Simulation summary

HgSb3 [Pm-3m] (on the lattice of HgBi3) was studied in LDA, where its average nearest-neighbor distance equals 3.411 Å and its average of the 12 shortest interatomic distances from the Sb site equals 3.411 Å.